{"compound": "chromium carbide Cr23C6", "space_group": "Fm-3m, #225", "method": "vdW-DF3-opt2", "spin magnetic moment μS on the chromium atom [Bohr magnetons]": 0.00}